- the gas-phase dissociation [LiBr]2 → LiBr + LiBr: B2GP-PLYP-D3(BJ)//ωB97X-D3(BJ) (remark: not checked against measurements) bond dissociation energy at 0 K 2.14 eV
- am-Al2O3 with a surface OH concentration of 7.2 per nm², surface O atom (bonded to H and Al, and to Si of the adsorbate; 0.1 Å below the adsorbate-free surface's top heavy atom) beside intact adsorbed SiMeCl3, adsorbed at an areal density of 0.90/nm²: r2SCAN on r2SCAN+rVV10 geometries (remark: one small patch, and a learned potential made the glass; the surface is metastable, as it has a lower form; at best metastable, as a reacted form is lower; a bond of the surface opens) Bader charge of O (ground state) -1.57 e, Bader charge of O (with the core hole, counting its charge) -1.13 e
- bcc Mo symmetric tilt Σ9 (114)/[1-10] GB with W solute, solute concentration at the boundary of 1 atom/0.84 nm²: r2SCAN (remark: not checked against measurements) free-surface segregation energy from a substitutional site in bulk Mo (negative if bound) (solute at its most stable site on either fracture surface) -0.01 eV
- clean (2×4)-reconstructed (001) surface of InP with mixed dimers, reaction Sb(CH3)3(g) → Sb(CH3)2* + CH3* (dissociative adsorption; Sb(CH3)2 goes to the In atom and CH3 to the P atom) at the two atoms of one dimer (bare In and bare P), in-plane supercell area 2.77 nm²: RPBE//r2SCAN+rVV10 (remark: r2SCAN+rVV10 missed its lab check on barriers) activation barrier (from the adsorbed state) 2.34 eV, transition-state energy (relative to the separated reactants) 2.10 eV, reverse barrier 2.66 eV